{"compound": "HgMg2Te3", "space_group": "P3m1", "method": "PET-OMat-S (machine-learned potential)", "V/N [A^3/atom]": 35.3}
{"compound": "Ta₃WVC₅", "space_group": "Imm2", "system": "+2% biaxial strain in the (001) plane", "method": "DFT-PBEsol", "V/N [A^3/atom]": 10.7}